Crystal; Space group; Case; Theory; Workfunction [eV]
B2FeW2 (110); Immm; -; r²SCAN; 4.61
Ag3In2; P-3m1; (01-12) surface; r²SCAN; 4.38
Hf2Si; I4/mcm; (111) surface; r²SCAN; 3.83
Au4Ga2Na (10-1); P2_1/c; -; r²SCAN; 3.60